{"compound": "orthorhombic Cs2MgI3Br", "space_group": "#71", "method": "LDA", "remark": "doubtful: it includes the strain energy of another functional's geometry", "mixing enthalpy with respect to I4/mmm Cs2MgBr4 and I4/mmm Cs2MgI4 [meV atom⁻¹]": -7.992}
{"compound": "tetragonal Cs2MgI2Br2", "space_group": "#139", "method": "HSE06", "remark": "doubtful: it includes the strain energy of another functional's geometry", "mixing enthalpy with respect to I4/mmm Cs2MgBr4 and I4/mmm Cs2MgI4 [meV atom⁻¹]": -16.20}